Task: estimate the HSE06-D3(BJ)//r2SCAN+rVV10 result for a neutral Si atom on Sb's site in unpassivated clean GaSb(110) surface (in-plane supercell area 1.58 nm²) (remark: r2SCAN+rVV10 missed its lab check; its electronic state is in doubt).
Answer: segregation energy from the sixth atomic layer to the top atomic layer, negative if favourable 0.17 eV, 6th-to-2nd-layer segregation energy, negative when segregation is favoured -0.03 eV, E(layer 3) − E(layer 6) 0.04 eV and ΔE(6→4), negative when favorable -0.03 eV

Task: estimate the rev-vdW-DF2//r2SCAN+rVV10 result for a neutral Sb atom on Ge's site in Ge(110) surface with Cl termination (in-plane supercell area 1.36 nm²) (remark: r2SCAN+rVV10 missed its lab check; includes the strain of a crowded layer).
Answer: segregation energy from the sixth atomic layer to the top atomic layer, negative if favourable -0.42 eV, 6th-to-2nd-layer segregation energy, negative when segregation is favoured -0.37 eV, E(layer 3) − E(layer 6) -0.11 eV, ΔE(6→4), negative when favorable -0.08 eV and segregation energy, sixth atomic layer to topmost atomic layer, Cl on the receiving site released to the gas as ½ Cl2 (negative if segregation is favoured) -0.10 eV

Q: What does RPBE//r2SCAN+rVV10 give for a neutral Si atom on Al's site in unpassivated clean AlSb(110) surface (in-plane supercell area 1.61 nm²) (remark: r2SCAN+rVV10 missed its lab check)?
A: The segregation energy from the sixth atomic layer to the top atomic layer, negative if favourable is -0.57 eV, the E(layer 3) − E(layer 6) is -0.33 eV and the ΔE(6→4), negative when favorable is -0.18 eV.